DFT results

* ordered TaWS2.5Se1.5 in Cm: optB88-vdW (remark: doubtful) density of states within about 0.4 eV of the Fermi level 0.448 states/eV per atom
* YGa2ScN4 in P-42m: MACE-MPA-0 (machine-learned potential) volume 14.1 Å³/atom
* orthorhombic CsPbBr3 (010), 4.7 Å slab: PBE surface energy 0.09 J/m2
* C15 ZrV2, Ru substitutional on vanadium (Ru_V), 1 out of 16: r2SCAN (remark: doubtful) density of states within about 0.4 eV of the Fermi level 1.484 states/eV per atom
* B6PN5, 2D sheet: PBEsol mean distance to the nearest neighbour 1.479 Å, height between the outermost atoms 0.000 Å, lattice constant a 5.253 Å, lattice constant b 6.955 Å, mean distance from N to its 3 nearest neighbours 1.477 Å, mean distance from P to its 3 nearest neighbours 1.745 Å
* rutile GeO2 (100) in P42/mnm, 6.6 Å slab: PBE+D3 ionization potential 8.42 eV
* Cd2SnO4, (010) film, about 10 Å thick, with Zn for the outermost Cd: HSE06@PBE calculated band gap 2.46 eV
* ordered In0.5Ga0.5P0.5As0.5 in Pm, Sb substitutional on As (Sb_As) (site 2 of 3), 1 out of 6: PBE lattice constant a 5.920 Å, lattice constant b 4.151 Å, lattice constant c 12.46 Å, mean distance from the doped site to its 4 nearest neighbours 2.732 Å, change in volume per atom 2.072 %
* MgHgSe2 in P3m1, neutral Se vacancy (next to 3 Hg and 1 Mg), 36-atom cell, from the pure elements: PBEsol (remark: doubtful: it includes the strain energy of another functional's geometry) formation energy 1.53 eV
* Ti3VSi2C2 in P3m1, neutral Ti vacancy (Vac_Ti) (site 2 of 3), 32-atom supercell: r²SCAN+D3(BJ)-ATM density of states within about 0.4 eV of the Fermi level 0.443 states/eV per atom
* ordered Mg0.5Zn0.5O in R-3m: PBE (remark: doubtful: it includes the strain energy of another functional's geometry) formation energy -1.92 eV/atom
* Zn2SeTe in P3m1, (11-20) surface, 8.3 Å film: HSEsol electron affinity 3.27 eV
* rock-salt SnSe (001), 14.9 Å slab: PBEsol surface energy 0.25 J/m2
* layered LiMoO2 (11-20) in R-3m, 6.9 Å slab: PBEsol calculated band gap 0.00 eV
* ordered Zr0.5Ti0.5C in Pmmn: PET-OMAD-S (machine-learned potential) shear modulus (Hill average) 157.2 GPa, Young's modulus (Hill average) 384.0 GPa, Poisson's ratio (Hill average) 0.221, longitudinal speed of sound in a polycrystal 8.576 km/s, transverse speed of sound in a polycrystal 5.132 km/s, elastic Debye temperature 752.5 K
* Re2AlB2 in Cmmm: LDA density of states within about 0.2 eV of the Fermi level 0.300 states/eV per atom
* Mg2SnSiN4 in I-4, (100) surface, 9.4 Å film: PBEsol mean distance to the nearest neighbour 1.865 Å, distance between the film's outermost nuclei 8.607 Å, shortest distance between two atoms 1.728 Å
* 2H-SiC in P63mc, (10-10) surface, 10.7 Å film, hydrogen-capped: r2SCAN electron affinity 2.00 eV
* VSiC2 in R3m, Sc substitutional on vanadium (Sc_V), 1 out of 7: PBEsol density of states within about 0.4 eV of the Fermi level 0.409 states/eV per atom
* marcasite FeS2 in Pnnm, neutral S antisite on the Fe site (S_Fe), 24-atom supercell: r²SCAN+rVV10 (remark: doubtful: the moment doesn't fit the electron count, so bands are partly filled on this k-mesh) net spin moment of the cell 1.748 μB, largest spin moment on one atom 0.314 μB
* CaZrO3 in P3m1: PBE electron effective mass 1.25 m_e
* ordered AgBr0.25Cl0.25I0.5 in I4mm: PBE+D3(BJ) lattice constant a 6.314 Å, lattice constant c 10.77 Å, density 6.195 g/cm³, mean distance to the nearest neighbour 2.741 Å, mean spacing of the layers 5.383 Å
* ordered W0.6Mo0.4N in Cm, neutral W vacancy (V_W) (site 3 of 3), vs. pure elements, 30 atoms/cell: r2SCAN formation energy -2.32 eV
* HfZr3O8 in P-4m2: PW91 calculated widest gap near the Fermi level 4.060 eV, calculated gap between filled and empty levels 4.060 eV
* GaAlO3 in Cc: r2SCAN shortest distance between two atoms 1.690 Å
* GeSi2N4 in I-42d, neutral Si vacancy (V_Si), 28-atom supercell: PBE calculated widest gap near the Fermi level 2.300 eV, calculated gap between filled and empty levels 0.000 eV
* Ba2IrO4 in I4/mmm: r2SCAN density of states within about 0.2 eV of the Fermi level 0.496 states/eV per atom
* NbSiC2 in P3m1, neutral Nb vacancy (V_Nb) (site 2 of 2), 32-atom supercell: PBEsol density of states within about 0.4 eV of the Fermi level 0.275 states/eV per atom
* FePtNi4 in P3m1, Li substitutional on Ni (Li_Ni) (next to 9 Ni and 3 Pt), x_Li = 25%: PBEsol lattice constant a 2.571 Å, mean distance from the doped site to its 12 nearest neighbours 2.584 Å, change in volume per atom 1.703 %
* AuAg3 (0001) in P63/mmc, 7.2 Å slab: PW91 (remark: doubtful: it includes the strain energy of another functional's geometry) surface energy 0.90 J/m2
* rock-salt MgO (001), 4.3 Å slab: PW91 ionization potential 5.32 eV [experiment: MgO (Fm-3m): ionisation energy = 6.7 eV (MIES)]
* InSbSeTe2 in R3m: PBE+D3(BJ) lattice constant a 4.180 Å, lattice constant c 28.72 Å